Sr4CrTiV2O12 [Cmmm, no. 65] / derived from Berry phases for the Born charges (r2SCAN+U) / largest principal value of Z*(V) 9.71 e